Computed values

Within PBEsol on r2SCAN geometries, La diffusing by the vacancy mechanism in hexagonal Si3 Ti5 [P63/mcm, No. 193] (substituting for Ti, as a complex with a vacant Ti site) (remark: the same calculation in r2SCAN missed its lab check; an upper bound) is found to have an E_a for diffusion at constant c_v of 2.44 eV.
Within r2SCAN meta-GGA, Pd diffusing by the vacancy mechanism in trigonal C1 Ta2 [P-3m1, No. 164] (substituting for Ta, as a complex with a vacant Ta site) (remark: this method missed its lab check) is found to have an E_a for diffusion at constant c_v of 2.57 eV.